First-principles data

When a freestanding sheet of SnGe₂S₃Se₃ (space group P31m, no. 157) (1 layer thick) is calculated with PBE+D3(BJ), the mean NN distance is 2.506 angstrom, the distance between the outermost atomic planes is 2.964 angstrom and the unit cell dimension a is 6.214 angstrom.
We ran DFT (PBE) on the (110) surface of HfZr2N3 (space group I4/mmm) (4.6 Å film) and found that its mean NN distance is 2.217 angstrom, its geometric slab thickness excluding atomic radii is 2.430 angstrom and its minimum atomic pair distance r_min is 2.141 angstrom.
When the (11-20) face of Ca₂N (dicalcium nitride) (space group R-3m, no. 166) (5.3-Å-thick slab) is calculated with DFT (PBEsol), the mean NN distance is 2.224 angstrom, the geometric slab thickness excluding atomic radii is 3.466 angstrom and the minimum atomic pair distance r_min is 2.171 angstrom.
When the (110) surface of zinc-blende AlP (space group F-43m) (7.7 Å film) is calculated with DFT (PBEsol), the mean NN distance is 2.334 angstrom, the geometric slab thickness excluding atomic radii is 6.201 angstrom and the minimum atomic pair distance r_min is 2.326 angstrom.
We ran r2SCAN meta-GGA on the (111) face of L12 Pd₃Sn (space group Pm-3m, no. 221) (6.9-Å-thick slab) and found that its mean NN distance is 2.795 angstrom, its geometric slab thickness excluding atomic radii is 4.620 angstrom and its minimum atomic pair distance r_min is 2.787 angstrom.
We ran DFT (PBEsol) on the (010) face of BaSrCuO₃ (space group Imm2, no. 44) (8.1-Å-thick slab) and found that its mean NN distance is 2.111 angstrom, its geometric slab thickness excluding atomic radii is 6.404 angstrom and its minimum atomic pair distance r_min is 1.874 angstrom.
We ran PBE+D3(BJ) on a freestanding sheet of SnPtS₄ (space group P2/m, no. 10) (3-layer stack) and found that its mean NN distance is 2.427 angstrom, its distance between the outermost atomic planes is 13.50 angstrom and its average spacing between neighboring layers is 5.343 angstrom.
We ran DFT (PBE) on the (10-10) face of Co₂NiSi₆ (space group P-3m1, no. 164) (9.8-Å-thick slab) and found that its mean NN distance is 2.298 angstrom, its geometric slab thickness excluding atomic radii is 8.682 angstrom and its minimum atomic pair distance r_min is 2.278 angstrom.
When the (100) face of PVO₄ (space group I-4, no. 82) (7.9-Å-thick slab) is calculated with DFT (PBE), the mean NN distance is 1.607 angstrom, the geometric slab thickness excluding atomic radii is 7.135 angstrom and the minimum atomic pair distance r_min is 1.465 angstrom.
When the (100) surface of Ti4CS (space group I-4m2) (4.5 Å film) is calculated with DFT (PBE), the mean NN distance is 2.156 angstrom, the geometric slab thickness excluding atomic radii is 3.514 angstrom and the minimum atomic pair distance r_min is 2.055 angstrom.
We ran DFT (PBEsol) on the (100) surface of orthorhombic MgGeN2 (space group Pna21) (13.8 Å film) and found that its mean NN distance is 1.877 angstrom, its geometric slab thickness excluding atomic radii is 12.11 angstrom and its minimum atomic pair distance r_min is 1.757 angstrom.
When the (010) face of Cd₂SnO₄ (cadmium stannate) (space group Pbam, no. 55) (5.0-Å-thick slab) is calculated with DFT (PBEsol), the mean NN distance is 2.084 angstrom, the geometric slab thickness excluding atomic radii is 3.490 angstrom and the minimum atomic pair distance r_min is 2.051 angstrom.